{"compound": "ZnO (space group P6_3mc) doped with 8.8×10²⁰ cm⁻³ of Mo replacing 2.08% of the Zn atoms", "system": "periodically doped with neutral impurities, r2SCAN cell parameters from before doping, excluding SOC", "method": "r2SCAN", "remark": "not checked against measurements", "proportion of the CBM wavefunction residing on Mo [%]": 1.3, "difference in conduction band edge energy between spin channels (minority minus majority) [eV]": 0.021}